The (110) surface of CsCl-type TiCo was studied in RPBE (remark: on (110), O next to Ti, H to Co and Ti), where its activation barrier Ea for H2O(ads) dissociation calculated with the RPBE functional equals 0.29 eV and its RPBE energy of the H2O dissociation transition state relative to the gas-phase molecule and clean surface equals -0.307 eV.